B3LYP-D3(BJ) gives (HF)2(H2S) a maximum H–F bond elongation of 3.08 pm.

B3LYP-D3(BJ) gives (HF)2(H2S)(NH2F)(HOCl) a maximum H–F bond elongation of 9.41 pm.